Calculated properties

Within r2SCAN+rVV10, a rearranged model of F-containing a-Al2O3 with O replaced at an areal density of 0.9 nm⁻² by 2 F per O (1.11 nm² surface cell) (remark: from a provisional projection; one patch of a glass that a learned potential made) is found to have an avg. F-Al ICOHP (added F bonded to 2 Al, ≥1 of them over 0.6 Å above it) of -5.30 eV and a bond order (ICOBI) averaged over the bonds from added F to its Al neighbours (2 bonded, one or more over 0.6 Å higher than the F) of 0.39.